| compound | symmetry | case | method | result |
|---|---|---|---|---|
| monoclinic Zr3Si2O10 | No. 12 | - | MACE-MPA-0 (machine-learned potential) | shear modulus (VRH average) 47.91 GPa; E_VRH 119.2 GPa; ν (Hill average) 0.243; polycrystalline longitudinal elastic wave velocity vl 5.639 km s⁻¹; vt (polycrystal) 3.284 km s⁻¹; Debye temperature (elastic) 471.1 K |
| tetragonal MgKP | No. 129 | -1.5% biaxial strain in the (110) plane | GW (G₀W₀@PBE) | calculated energy gap 2.86 eV |
| Zr4C3N | Pm-3m | - | PBE | formation energy from the elements -1.18 eV per atom |
| hexagonal Ru6LuYC4 | No. 191 | +1.5% biaxial strain in the (0001) plane | PBE | electronic density of states near the Fermi level (within about 0.4 eV) 0.474 states/eV per atom |
| monoclinic Ta2SnMnO8 | No. 12 | +1.6% biaxial strain in the (100) plane | PBE | largest single-site spin moment (m_max) 4.830 μ_B; strain energy per atom 2.297 meV per atom; average of the two in-plane principal stresses (tension taken as positive) 1.509 GPa |
| monoclinic VCuBaF7 | No. 5 | - | PBE+U | cell parameter a 10.92 Å; unit-cell edge length b 10.18 Å; c 5.717 Å; conventional unit-cell parameter β 119.0 ° |
| trigonal InCu2ScO4 | No. 164 | +1.5% biaxial strain in the (0001) plane | MACE-MPA-0 (machine-learned potential) | strain energy per atom 3.670 meV per atom; average of the two in-plane principal stresses (tension taken as positive) 2.771 GPa |
| monoclinic AlIn3P2As2 | No. 8 | - | PBEsol | cell parameter a 13.74 Å; unit-cell edge length b 4.163 Å; c 7.197 Å; calculated density 4.775 g cm⁻³; average nearest-neighbor distance 2.483 Å; conventional unit-cell parameter β 99.93 ° |